r²SCAN+U run on NiW3(PO4)6 (space group #1) finished: electron mass (at 3° from c) = 3.1 m_e, electron mass (at 4° from b) = 4.6 m_e, electron mass (at 2° from the normal to the bc plane) = 18 m_e
r²SCAN+U run on FeV2O6 (space group #12) finished: electron mass (along b) = 2.6 m_e, electron mass (along a) = 8.3 m_e
r²SCAN+U run on Ca2NiNb2O8 (space group C2/c) finished: electron mass (along c) = 2.8 m_e, electron mass (along b) = 7.0 m_e
r²SCAN+rVV10 run on KMgSb (space group P4/nmm) finished: electron mass (in the ab plane) = 0.23 m_e, electron mass (along c) = 1.5 m_e
r²SCAN+rVV10 run on Cs2YbBrCl3 (space group #107) finished: electron mass (in the ab plane) = 0.40 m_e, electron mass (along c) = 0.43 m_e
r²SCAN+U run on La5NiRe3O16 (space group #2) finished: electron mass (at 11° from the normal to the ac plane) = 6.6 m_e, electron mass (at 8° from [10−1]) = 20 m_e, electron mass (at 31° from the normal to the bc plane) = 40 m_e
r²SCAN+U run on ZnMn2GeO6 (space group #146) finished: electron mass (in the ab plane) = 2.0 m_e, electron mass (along c) = 1.7 m_e
r2SCAN run on Sr2(OH)2ICl (space group #156) finished: electron mass (in the ab plane) = 0.46 m_e, electron mass (along c) = 0.38 m_e
r²SCAN+rVV10 run on LiOH·H2O (space group #12) finished: electron mass (at 5° from c) = 0.48 m_e, electron mass (at 5° from the normal to the bc plane) = 0.60 m_e, electron mass (along b) = 0.61 m_e
r2SCAN run on ordered Ba1.5Ca0.5SnO3 (space group #164) finished: electron mass (in the ab plane) = 0.50 m_e, electron mass (along c) = 1.3 m_e
r2SCAN run on proustite (silver thioarsenite) finished: electron mass (in the ab plane) = 0.49 m_e, electron mass (along c) = 0.60 m_e
r²SCAN+U run on NaCaUBr6 (space group #163) finished: electron mass (in the ab plane) = 2.1 m_e, electron mass (along c) = 7.1 m_e
r2SCAN run on LiB6C (space group #38) finished: electron mass (along a) = 0.21 m_e, electron mass (along c) = 0.32 m_e, electron mass (along b) = 0.62 m_e
r²SCAN+rVV10 run on Ba3V2S8 (space group R-3m) finished: electron mass (in the ab plane) = 2.5 m_e, electron mass (along c) = 2.2 m_e
r2SCAN run on Cs4AmO6 (space group #167) finished: electron mass (in the ab plane) = 48 m_e, electron mass (along c) = 9.4 m_e
r²SCAN+rVV10 run on RbTl2TaCl8 (space group #10) finished: electron mass (at 6° from [101]) = 1.3 m_e, electron mass (at 7° from [10−1]) = 2.3 m_e, electron mass (along b) = 11 m_e
r2SCAN run on YNbO4 (yttrium niobate) (space group #13) finished: electron mass (at 16° from [10−1]) = 1.7 m_e, electron mass (at 14° from [101]) = 2.7 m_e, electron mass (along b) = 3.3 m_e
r²SCAN+rVV10 run on CsRbAu4P2 (space group I-4m2) finished: electron mass (in the ab plane) = 0.18 m_e, electron mass (along c) = 4.7 m_e
r²SCAN+rVV10 run on C7H5N5O3 (space group Pnma) finished: electron mass (along c) = 0.81 m_e, electron mass (along b) = 3.3 m_e, electron mass (along a) = 4.5 m_e
r2SCAN run on Ti2Co2BiSb (space group Pm) finished: electron mass (along b) = 1.9 m_e, electron mass (at 11° from a) = 1.9 m_e, electron mass (at 11° from the normal to the ab plane) = 2.0 m_e
r2SCAN run on Cu2MgGeSe4 (space group #121) finished: electron mass (in the ab plane) = 0.12 m_e, electron mass (along c) = 0.11 m_e
r²SCAN+rVV10 run on C10H18P2Pb (space group #15) finished: electron mass (along b) = 0.34 m_e, electron mass (along c) = 0.70 m_e, electron mass (normal to the bc plane) = 7.3 m_e
r²SCAN+rVV10 run on Ca2SeAt2 (space group #166) finished: electron mass (in the ab plane) = 0.53 m_e, electron mass (along c) = 6.9 m_e
r2SCAN run on In(NO3)3 (indium nitrate) (space group #9) finished: electron mass (at 5° from c) = 5.4 m_e, electron mass (at 5° from the normal to the bc plane) = 36 m_e